DFT-r2SCAN run on Ag_Ni at the (110) twin boundary of MnP-type NiSi, most favorable segregation site, 1 solute per 0.68 nm² finished: shortest Ag–Si interatomic distance involving the solute = 2.44 Å, shortest Ag–Ni interatomic distance involving the solute = 2.66 Å, Bader charge of solute Ag = -0.35 e, Voronoi cell volume of the Ag solute = 13.5 Å^3
DFT-r2SCAN run on Ag_Mo substitutional defect at the (112) symmetric [11̄0]-tilt grain boundary in C11b MoSi₂, most favorable segregation site, 1 solute per 0.82 nm² finished: shortest Ag–Si interatomic distance involving the solute = 2.59 Å, shortest Ag–Mo interatomic distance involving the solute = 3.36 Å, Voronoi cell volume of the Ag solute = 17.1 Å^3
DFT-r2SCAN run on Ag substituting for Si at the Σ11 (113)[1-10] symmetric tilt grain boundary in fluorite CoSi2, most stable site, one solute atom per 0.94 nm² finished: shortest Ag–Si interatomic distance involving the solute = 2.46 Å, shortest Ag–Co interatomic distance involving the solute = 2.58 Å, Bader charge of solute Ag = -0.15 e, Voronoi cell volume of the Ag solute = 16.8 Å^3